First-principles data

IrSi3P3 [Cmc21]; r2SCAN; formation energy -0.48 eV per atom
VCr [Cmmm]; r2SCAN; largest atomic moment 1.87 μB; magnetisation 0.00 T; size of the spin polarisation at Fermi level 0.0 %; lead of parallel spins over the best other order -20 meV per magnetic atom
RbNiO2 [Pmmn]; r2SCAN+rVV10; bulk modulus 73 GPa
HfSbNS [P21/m]; PBE; volume 20.7 Å³ per atom
GaCr(BO3)2 [R-3, No. 148], double counting: following, kelvin: 600; PBEsol+DMFT at 600 K; magnetic ions' share of the states at the poorer edge of the gap by DMFT, taken as 0 if there is no gap or a wide band sets it 71 %; mean lasting moment of the Cr atoms by DMFT 3.0 μB
Mn15CrO24 [R-3]; r2SCAN+U; formation energy -2.04 eV per atom
La4Co3O10 [Fmm2, No. 42]; r2SCAN+U; density 7.05 g/cm³; energy above competing phases 28 meV/atom; states at Fermi level 0.10 per eV per atom
SmMoO4Cl [C2/m, No. 12]; HSE06 (remark: 4f levels left out); theoretical band gap 3.95 eV
OsP4 (osmium tetraphosphide) [C2/c, No. 15]; HSE06; theoretical least direct gap 1.44 eV [experiment: OsP4 (h, triclinic, P-1): band gap 0.6 eV (powder, 450 to 500 K, thermal gap, twice the resistivity activation energy, resistivity vs temperature)]
chalcopyrite copper gallium diselenide; HSE06; theoretical band gap 1.36 eV [experiment: band gap 1.68 eV (chalcopyrite)]
Bi2GeO5 [Cmc21, No. 36]; r2SCAN+rVV10; formation energy -1.59 eV per atom
Lu4O5S [P-3m1]; PBE; net magnetic moment 0.00 μB per atom